DFT results

clean Ge(100)-p(2×2) with buckled dimers, surface Ge atom (bonded to 3 Ge, and to N of the adsorbate; 0.3 Å below the adsorbate-free surface's top heavy atom) beside the adsorbed product of the step SiH3(NiPr2) → SiH3* + NiPr2*, areal coverage of 0.78 per square nanometer; r²SCAN on r²SCAN+rVV10 geometries (remark: the product may have lower forms); Q_Bader of Ge (ground state) 0.60 e; Q_Bader of Ge (final state, incl. core-hole charge) 0.35 e